Computed values

compound	case	theory	remark	result
amorphous InGaZnO4 (cooled at 3 K/ps)	O atom (neighbours Ga at 1.82 Å (which has 4 O), Ga at 1.84 Å (4 O), In at 2.23 Å (6 O); 2.35 Å from the defect) at interstitial H (charge -1; as H on metal; nearest metals Ga at 1.6 Å, Zn at 2.0 Å, Ga at 2.7 Å, Ga at 2.8 Å and Zn at 3.0 Å)	HSE06 on r²SCAN geometries	such values missed their lab check; a learned potential made the glass; usually not the lowest form at this charge	¹⁷O quadrupole coupling constant (C_Q) 4.55 MHz; quadrupole asymmetry parameter η 0.59
amorphous In-Ga-Zn-O (In:Ga:Zn = 5:1:6)	O atom (bonded to 4 Zn; 3.19 Å from the defect) at an O vacancy (charge 0; the missing O was bonded to 1 In, 1 Ga and 1 Zn; nearest metals Ga at 1.5 Å, Zn at 1.7 Å, In at 2.4 Å, Zn at 3.2 Å and In at 3.7 Å)	r2SCAN meta-GGA	such values missed their lab check; a learned potential made the glass; the sign means little, as η is near 1	¹⁷O quadrupole coupling constant (C_Q) 2.56 MHz; quadrupole asymmetry parameter η 0.99
amorphous In-Ga-Zn-O (In:Ga:Zn = 1:1:4)	O atom (bonded to 1 Ga and 3 Zn; 3.71 Å from the defect) at interstitial H (charge -1; as a hydroxyl; nearest metals Zn at 2.4 Å, Zn at 2.5 Å, Ga at 2.5 Å, Ga at 2.8 Å and In at 3.2 Å)	LAK on r²SCAN geometries	such values missed their lab check; a learned potential made the glass; it may ionize in a larger cell; metals trap two of the electrons, and in HSE06 such forms are almost never as stable as charge +1; includes a lasting rearrangement of the glass	¹⁷O quadrupole coupling constant (C_Q) -2.49 MHz
amorphous InGaO_x (In/Ga = 1/5)	O atom (bonded to 3 Ga; 2.73 Å from the defect) at an O vacancy holding two H (charge +2; as one H on metal and a hydroxyl; the missing O was bonded to 3 Ga; nearest metals Ga at 2.0 Å, Ga at 2.2 Å, Ga at 2.6 Å, Ga at 3.2 Å and Ga at 3.4 Å)	LAK on r²SCAN geometries	such values missed their lab check; a learned potential made the glass	¹⁷O quadrupole coupling constant (C_Q) 4.97 MHz
amorphous InZnO_x (In/Zn = 1/5)	O atom (bonded to 1 In and 3 Zn at 1.99 to 2.09 Å), no defects, quench #2	HSE06 on r²SCAN geometries	such values missed their lab check; a learned potential made the glass	¹⁷O quadrupole coupling constant (C_Q) -3.18 MHz
amorphous In-Ga-Zn-O (In:Ga:Zn = 2:2:1)	O atom (bonded to 3 In and 1 Zn; 3.09 Å from the defect) at interstitial H (charge +1; as a hydroxyl; nearest metals Ga at 2.3 Å, Ga at 2.4 Å, Ga at 2.6 Å, Zn at 2.7 Å and In at 2.7 Å)	HSE06 on r²SCAN geometries	such values missed their lab check; a learned potential made the glass	¹⁷O quadrupole coupling constant (C_Q) 1.49 MHz
amorphous In-Ga-Zn-O (In:Ga:Zn = 1:3:2)	O atom (bonded to 1 In, 1 Ga and 1 Zn; 2.49 Å from the defect) at an O vacancy holding one H (charge +1; as H on metal; the missing O was bonded to 1 In, 1 Ga and 2 Zn; nearest metals Ga at 1.8 Å, Zn at 1.9 Å, In at 2.4 Å, Zn at 2.6 Å and Ga at 3.6 Å)	r2SCAN meta-GGA	such values missed their lab check; a learned potential made the glass	¹⁷O quadrupole coupling constant (C_Q) 4.44 MHz; quadrupole asymmetry parameter η 0.28
amorphous InZnO_x (In/Zn = 1/3)	O atom (of a hydroxyl; neighbours Zn at 2.01 Å (which has 4 O), Zn at 2.23 Å (4 O), Zn at 2.32 Å (4 O), In at 2.47 Å (6 O); H at 0.989 Å; 0.99 Å from the defect) at an O vacancy holding two H (charge +2; as one H on metal and a hydroxyl; the missing O was bonded to 2 In and 2 Zn; nearest metals Zn at 1.8 Å, Zn at 2.3 Å, In at 2.5 Å, In at 2.6 Å and Zn at 2.8 Å)	r2SCAN meta-GGA	such values missed their lab check; a learned potential made the glass	¹⁷O quadrupole coupling constant (C_Q) -5.40 MHz; quadrupole asymmetry parameter η 0.58
amorphous GaZnO_x (Ga/Zn = 5/1)	O atom (bonded to 3 Ga and 1 Zn; 2.75 Å from the defect) at an O vacancy (charge 0; the missing O was bonded to 2 Ga and 2 Zn; nearest metals Ga at 1.5 Å, Ga at 1.7 Å, Zn at 2.5 Å, Zn at 2.6 Å and Ga at 3.3 Å)	HSE06 on r²SCAN geometries	such values missed their lab check; a learned potential made the glass; the sign means little, as η is near 1	¹⁷O quadrupole coupling constant (C_Q) -2.51 MHz
amorphous In-Ga-Zn-O (In:Ga:Zn = 1:1:2)	O atom (bonded to 2 In and 2 Zn; 3.05 Å from the defect) (the lower in coupling of 2 such) at an O vacancy (charge 0; the missing O was bonded to 1 In, 1 Ga and 2 Zn; nearest metals In at 1.5 Å, Zn at 2.2 Å, Zn at 2.3 Å, Ga at 2.7 Å and Zn at 3.5 Å)	r2SCAN meta-GGA	such values missed their lab check; a learned potential made the glass	¹⁷O quadrupole coupling constant (C_Q) 1.52 MHz; quadrupole asymmetry parameter η 0.23
amorphous InZnO_x (In/Zn = 1/1)	O atom (bonded to 2 In and 1 Zn at 1.93 to 2.11 Å), no defects, quench #3	HSE06 on r²SCAN geometries	such values missed their lab check; a learned potential made the glass	¹⁷O quadrupole coupling constant (C_Q) 4.54 MHz